DFT results

- Co2VSn (Fm-3m): r2SCAN density 8.95 g/cm³
- Mg₃Mn₄O₇ (No. 71): r²SCAN+U electrons per atom (filled shells, Mn 3d) 5.2, band centre from the valence band top (filled shells, Mn 3d) -2.57 eV, electrons per atom (filled shells, O 2p) 5.4, band centre from the valence band top (filled shells, O 2p) -3.92 eV
- CoSc₂Zn (No. 63): r2SCAN states at the Fermi level per eV per atom of its element (Sc 3d) 0.55, states at the Fermi level per eV per atom of its element (Co 3d) 0.22, states at the Fermi level per eV per atom of its element (Zn 3d) 0.014
- MnO₆Ta₂ (No. 162): r²SCAN+U shifted to the HSE06 gap onset of direct absorption at 1 per μm 4.46 eV, calculated onset above band gap 0.25 eV, onset of direct absorption at 10 per μm 4.59 eV, direct absorption at 589 nm 0.00 per μm, efficiency of an ideal solar cell 0.5 μm thick by direct absorption 0.0 %
- Cu₃Nb₄ (No. 191): r2SCAN volume 15 Å³/atom
- NiSi (No. 12): r2SCAN field gradient Vzz (Ni) 1.39 ×10²¹ V/m², field gradient's asymmetry (Ni) 0.42, quadrupole coupling size (Ni) 5.43 MHz, highest NQR line (Ni) 2.79 MHz, field gradient Vzz (Si) 2.97 ×10²¹ V/m², field gradient's asymmetry (Si) 0.82
- La₄PTe₃ (No. 166): r²SCAN+rVV10 band centre from the Fermi level (filled shells, Te 5s) -12.09 eV, electrons per atom (filled shells, Te 5p) 4.4, band centre from the Fermi level (filled shells, Te 5p) -3.85 eV
- Al₆AuGe₄La₂ (No. 166): r2SCAN volume 21 Å³/atom
- TiTa5C3 (C2/m): r2SCAN nearest neighbours (Ta–C) 2.13 Å, nearest neighbours (Ti–C) 2.13 Å
- NbRh₅Si (No. 123): r2SCAN permittivity at 633 nm (ε1) 10, permittivity at 633 nm (ε2) 26
- MnRhTe₄Ti (No. 1): r2SCAN resistivity times mean free path along worst axis 88.5 ×10⁻¹⁶ Ω m², spin polarisation of current 10 %
- BaCdPSbYb (No. 36): r²SCAN+rVV10 resistivity times mean free path along worst axis 832 ×10⁻¹⁶ Ω m²